| Crystal | Space group | System | Theory | Remark | Result |
|---|---|---|---|---|---|
| theta-Al2O3 | C2/m | N on O's site next to a vacancy of Al, charge +3, spin 1/2, on the Al site with 4 O at a mean 1.77 Å and the O site with 3 Al at a mean 1.83 Å, about Cs symmetry, nucleus: O with 3 Al at 1.76 to 1.86 Å, 2.99 Å from the atom with the most spin, mean of 2 alike | hybrid DFT (HSE06) | - | smallest-magnitude principal value of the ¹⁷O hyperfine tensor -2.53 MHz; ¹⁷O HFC principal value Aii (second largest in magnitude) -2.58 MHz; ¹⁷O A-tensor eigenvalue of largest magnitude -6.68 MHz; A_iso^core(¹⁷O) 0.86 MHz |
| aqueous conversion of [Ga(CH2N5)(CH3N5)(OH)2(H2O)] (trigonal bipyramidal, singlet, ligand bound by 2 ring N, protonated at ring N) to [Ga(CH2N5)(CH3N5)(OH)2] (tetrahedral, singlet, ligand bound by 2 ring N, protonated at ring N) | - | balanced by liquid water; ligand, in any protonation state: 5-aminotetrazolate | PBE0-D3(BJ)/SMD//B3LYP-D4 with no outer waters | not checked against measurements | Gibbs energy change under standard-state conditions at 25 °C -13.7 kJ/mol |
| In-Ga-O in the amorphous phase (In:Ga at. ratio 3:1) | - | O atom (neighbours Ga at 1.86 Å (which has 5 O), Ga at 1.92 Å (5 O), In at 2.24 Å (5 O)), quenched, defect-free, sample ID 6, 1 eV broadening applied, energy calibrant: measured ZnO peak | r2SCAN with half a core hole | not checked against measurements; a learned potential made the glass | peak absorption cross section at the oxygen K edge (1st peak out of 2) 1.22 Mb; O K-edge XANES peak height (absolute cross section, 2nd of 2 peaks) 0.74 Mb |
| V_O–N complex near the a-HfO₂/a-SiO₂ interface | - | within non-crystalline HfO₂, 2.7 Å from interface no. 1 | HISS | one site in one model; includes a wider rearrangement of the stack; a lower structure may be missing; not checked against measurements | reaction energy for defect passivation using N₂ molecules as source or sink of atoms, Fermi level at the middle of the amorphous HfO₂ band gap (exothermic negative) 1.47 eV; reaction energy of passivation by NH₃ with release of 3/2 H₂, Fermi level at midgap of amorphous HfO₂ (negative = exothermic) 2.69 eV |
| (101)-oriented alpha-cristobalite SiO₂ with 4.9 Q3 Si-OH surface sites per nm² | - | band of the antisymmetric deformation of CH3 bonded to C (mixed with the scissor of CH2 bonded to C and N; 4 modes per cell) at the reacting site after the step O-H* + SiMe3(NEt2) → O-SiMe2(NEt2)* + CH4, 1.6 nm² supercell | rev-vdW-DF2 | not checked against measurements; the product may have lower forms | IR band intensity per simulation cell (electric field along the surface normal) 5.4 km/mol |
| atomic nitrogen occupying a subsurface interstice of silicon/titanium-terminated Ti₅Si₃(0001) | - | nitrogen overlayer of 10.4 atoms/nm² (5 per cell), most loosely bound atom at its most stable interstitial site 2.15–4.3 Å deep, others left adsorbed | rev-vdW-DF2 | this method missed its lab check on pure metals; metastable, as a structure with one of the layer's atoms under the surface lies lower; reference state: metastable, as a structure with one of the layer's atoms under the surface lies lower | E − E(N on surface) -3.62 eV |
| bare GaAs(110) following fluorine adsorption, 17.7 × 10¹⁴ cm⁻² F added | - | removal of one surface atom as GaF(g), surface unit cell of 1.35 nm² | rev-vdW-DF2//r2SCAN+rVV10 | not checked against measurements; a rebuilt layer, which a real surface needn't reach; an upper bound | removal energy of the most easily removed site found, with surface species providing any ligands 3.52 eV |
| vacuum-separated HfO₂ (101) slab containing 8 cation planes and constructed from the non-centrosymmetric orthorhombic structure (space group Pca2_1) | - | bulk P along [001], H₂O surface density of 3 per 36 Å² on each of the two faces | r2SCAN+rVV10 | not checked against measurements; includes the effect of the field from its faces' net charge; it may have no barrier to the lower form; only metastable | surface excess stress per side of the slab, parallel to the 5.01 Å cell axis (negative if compressive) -1.18 N/m; half the slab's total excess 2D stress perpendicular to the 5.01 Å lattice vector (tensile positive) -0.41 N/m; magnitude of the excess shear stress per face along the 5.01 Å cell edge 0.67 N/m |
| the reaction HI* → H* + I* on Si-terminated NbSi2(10-12) precovered with 5.2 I per nm² | - | 1.53 nm² cell | optB88-vdW//rev-vdW-DF2 | not checked against measurements | ΔEr (each adsorbed species calculated separately) -1.18 eV |
| diamond-cubic germanium | #227 | substitutional mercury, at the measured lattice, charge 0, spin 1, about C3v symmetry, nucleus: Ge with 3 Ge at 2.43 Å and 1 Hg at 2.50 Å, 2.5 Å from the atom with the most spin | DD-PBE0 on HSE06 geometries | the ground state is unsure; probably depends on the cell's size; sensitive to the k-mesh | spin-up minus spin-down electron count in the atom's Voronoi cell 0.011 electrons |
| fluorinated Y₂O₃(111) surface of the bixbyite phase at a F coverage of 3.1 nm⁻² | - | ligand transfer F* + Hhfac → hfac* + HF, which hands hfac to a top Y atom (originally bonded to 3 O and 3 F), surface unit cell of 1.94 nm² | r2SCAN+rVV10 | the ligand ends on another atom | final-state O-Y distance between the intended bonding atoms 4.27 angstrom |
| wurtzite aluminum nitride | #186 | vacancy-germanium pair (V_N–Ge_Al), charge -1, spin 1/2, about Cs symmetry, nucleus: N with 4 Al at 1.86 to 1.92 Å, 3.57 Å from the atom with the most spin, mean of 2 alike | hybrid DFT (HSE06) | this charge is never the stable one | PAW-sphere p spin population of the atom 0.035 electrons |
| aqueous species TiO(C₆H₄NO₂)(OH)₃²⁻ | - | octahedral, singlet, ligand bound by 1 carboxyl O and 1 ring N; ligand, in any protonation state: picolinate | ωB97M-V/SMD//B3LYP-D4 with 12 explicit outer waters | - | combined IAO charge of all outer-sphere H2O molecules -0.69 e |
| S3 Se1 Zn4 | #215 | carbon dopant on a selenium site, alloy with ordered site occupancies | hybrid DFT (HSE06) | - | zero-phonon line (ZPL) for hole capture at q = -2 1.77 eV; relaxation energy for hole capture in charge state -2 0.58 eV; mean phonon energy of the q → q + 1 hole-capture transition with q = -2 32 meV; lower limit of the Huang-Rhys parameter for hole capture at q = -2 18.0; classical barrier height Eb for nonradiative h⁺ capture at q = -2 0.62 eV; luminescence band maximum for radiative capture of a hole by the defect with charge -2 1.20 eV |
| cleavage of Si₂H₆* into SiH₃SiH₂* and H* on CsCl-structured RuSi(110) with Ru/Si termination and 14.4 preadsorbed Si per nm² | - | 0.97 nm² surface supercell | r2SCAN+rVV10//rev-vdW-DF2 | the same calculation in rev-vdW-DF2 missed its lab check on clean surfaces' barriers; the surface itself rearranges | reverse activation energy relative to the separately adsorbed products 1.08 eV |
| the second intermediate in the aqueous cleavage of the Si-N bond of Si(OH)2F-NHSiH3 (a cluster model of silicon nitride) by HF2⁻ with NH4⁺ | - | 3 further explicit waters, etchant at 1 mol/L, its parts already together, associative path; at this point: adduct | B3LYP-D4/C-PCM | - | silicon–nitrogen separation along the bond to the leaving group 1.971 angstrom |
| H at the Σ5 (210)[001] symmetric tilt grain boundary in fcc Ag | - | one solute atom per 0.75 nm² | RPBE | the same calculation in r2SCAN missed its lab check | minimum segregation energy over all sites, relative to an interstitial site in bulk Ag (negative if bound) -0.14 eV |
| Ga-Zn-O in the amorphous phase (Ga:Zn at. ratio 2:1) | - | O atom (neighbours Ga at 1.84 Å (which has 4 O), Ga at 1.86 Å (5 O), Ga at 1.96 Å (5 O)), quenched, defect-free, sample ID 8, 1 eV broadening applied, energy calibrant: measured ZnO peak | r2SCAN with a full core hole | not checked against measurements; a learned potential made the glass | peak absorption cross section at the oxygen K edge (1st peak out of 3) 1.33 Mb; O K-edge XANES peak height (absolute cross section, 2nd of 3 peaks) 0.77 Mb; σ_abs at the 3rd of 3 O K-edge peaks 0.52 Mb |
| restructured form of adsorbate-free C54-TiSi₂(001) after adsorbing 11.5 Br per nm² | - | surface unit cell of 1.57 nm² | r2SCAN+rVV10 | a rebuilt layer, which a real surface needn't reach | avg. Bader partial charge prior to modification, surface Ti binding 1 added Br 1.26 e; mean Bader charge of surface Ti bonded to 1 added Br, after modification 1.33 e; initial mean bond distance to back-bonded Si neighbors, intact bonds, for surface Ti that takes up 1 added Br 2.653 angstrom; mean interatomic distance along intact Ti–Si back bonds in the modified surface, for surface Ti binding 1 added Br 2.682 angstrom |
| α-Ga₂O₃ (R-3c) with a 6.25% Sb fraction on the Ga sublattice (2.6×10²¹ cm⁻³) | - | non-SOC calculation, ordered array of neutral impurities, host at its undoped r2SCAN lattice constants | LAK on r2SCAN geometries | not checked against measurements | VBM energy of the doped crystal relative to the pristine VBM, after alignment at the host cores -0.047 eV; unfolded spectral weight of the valence band maximum 94 %; Sb contribution to the valence band maximum 0.7 % |
| polar orthorhombic (Pca21) HfO2 with Y on 12.5% of the cation sites and compensating vacancies on 3.12% of the O sites, with the dopants filling adjacent cation planes in turn, normal to the polar phase's c axis | - | stress-free, Hf28Y4O62 cell, uniform polarization reversal through the tetragonal structure | DFT-PBEsol | not checked against measurements; a more distorted form of the stress-free polar phase is lower | polarization reversal barrier 32.3 meV per formula unit; energy difference between the reversed and initial states at fixed dopant positions 10.8 meV per formula unit |
| gaseous LaCl3(PMe3) | - | name: trichloro(trimethylphosphine)lanthanum | binary-encounter-Bethe (BEB) theory on G0W0 levels//ωB97X-D3(BJ) | not checked against measurements | ⟨σ_ion v⟩ for Maxwellian electrons at kT_e = 2 eV 8.2e-16 m³/s; ⟨σ_ion v⟩ for Maxwellian electrons at kT_e = 3 eV 7e-15 m³/s; ⟨σ_ion v⟩ for Maxwellian electrons at kT_e = 5 eV 4.5e-14 m³/s; ⟨σ_ion v⟩ for Maxwellian electrons at kT_e = 10 eV 2.2e-13 m³/s |
| monoclinic ZrO2 | P21/c | Tc on Zr's site, net spin 0 μB at charge +3 and 1 μB at charge +2 | hybrid DFT (HSE06) | such values missed their lab check | emission linewidth at 0 K for electron capture by the +3 charge state 0.53 eV |
| 4H-silicon carbide | #186 | niobium dopant on a silicon site, 4H polytype, charge 0, spin 1/2, on the quasi-cubic site of Si, about C1 symmetry, nucleus: C with 3 Si at 1.86 to 1.87 Å and 1 Nb at 2.12 Å, 2.12 Å from the atom with the most spin | r2SCAN on HSE06 geometries | not fully relaxed; in a test radical the isotropic part was over 25% off the all-electron value | ¹³C Fermi contact term a -10.6 MHz; axial component b of the carbon-13 hyperfine tensor (A∥ = a + 2b) 1.10 MHz |